## gaseous FeF(CO)⁺, cation of: carbonylfluoroiron
ωB97M-V//ωB97X-D3(BJ) results
2S+1 (ground state): 5

## gaseous Fe(chd)(CO)2⁺, cation of: dicarbonyl(1,3-cyclohexadiene)iron
ωB97M-V//ωB97X-D3(BJ) results
2S+1 (ground state): 2

## gaseous FeO⁺, cation of: iron monoxide
ωB97M-V//ωB97X-D3(BJ) results
2S+1 (ground state): 6

## gaseous Ru(MeCp)H⁺, cation of: hydrido(methylcyclopentadienyl)ruthenium
ωB97M-V//ωB97X-D3(BJ) results
2S+1 (ground state): 2

## gaseous RhCl, name: rhodium monochloride
ωB97M-V//ωB97X-D3(BJ) results
2S+1 (ground state): 3

## gaseous Zn(NH2)⁺, cation of: amidozinc
ωB97M-V//ωB97X-D3(BJ) results
2S+1 (ground state): 1

## gaseous RuOI2⁻, anion of: diiodooxoruthenium
ωB97M-V//ωB97X-D3(BJ) results
2S+1 (ground state): 2

## gaseous TiF2(NH2)⁻, anion of: amidodifluorotitanium
ωB97M-V//ωB97X-D3(BJ) results
remark: a ground state's spin is unsure; spin-contaminated
2S+1 (ground state): 1